Calculated properties

We ran r²SCAN on LaCoAl (P4/nmm) and found that its shear modulus is 24 GPa and its E-modulus is 64 GPa.